First-principles data

| formula | space group | system | method | remark | result |
|---|---|---|---|---|---|
| monoclinic ZnSnAsP | Cc | (010)-oriented surface, 4.1 Å slab | DFT-PBEsol | - | specific surface energy 0.60 J/m2 |
| monoclinic ordered Cd0.4Hg0.2Zn0.4S | Cm | - | DFT-PBE | - | heat of formation -0.58 eV per atom |
| tetragonal PtInAl | I-4m2 | biaxially strained by +3.6% in the (001) plane | SCAN | - | near-Fermi-level density of states (DOS, window half-width ≈ 0.4 eV) 0.373 states/eV per atom |
| In3NAs2 | P3m1 | C substituting for N, 1 in 4 | DFT-PBEsol | - | energy of substitution 1.76 eV |
| LuTlPI | R3m | sheet, 1 layer | rev-vdW-DF2 | doubtful | electron affinity (EA) 3.33 eV |
| rhombohedral Mg2TiGeO6 | R3 | - | DFT-PBE | - | lattice constant a 5.063 Å; cell parameter along the c axis 13.92 Å |
| tetragonal ordered InP0.5As0.5 | P-4m2 | point defect Pb_In (next to 4 P), 6.25% Pb doping | DFT (LDA) | - | lattice constant a 4.208 Å; cell parameter along the c axis 11.85 Å; average bond length at the dopant site (4 nearest neighbors) 2.669 Å; change in cell volume per atom 1.494 % |
| monoclinic ordered CuIn0.5Al0.5O2 | C2/m | point defect Cl_O (next to 1 Al, 1 Cu and 2 In), 25% Cl doping | DFT-PBEsol | - | average bond length at the dopant site (4 nearest neighbors) 2.641 Å; change in cell volume per atom 19.95 % |